First-principles data

Nb6RhPd (110) surface (Pm-3, #200), outermost layer a half layer of Nb, subsurface 2 Nb and RhPd by DFT (r2SCAN) => half the trace of the surface stress tensor (tensile positive) 1.9 N/m